Calculated properties

RPBE on r2SCAN geometries predicts that the As primary knock-on atom (PKA) in InGaAs2 (CuAu-ordered zinc blende, struck atom bonded to 2 Ga and 2 In, 144-atom supercell at 0 K, kick along [-1 0.25 0.08], 41° off the nearest bond, aimed 1.6 Å wide of the Ga atom 1.9 Å ahead, single trajectory following a 17.2 eV recoil) (remark: not checked against measurements) has a stored energy E_stored of the displacement damage after structural relaxation of 4.81 eV.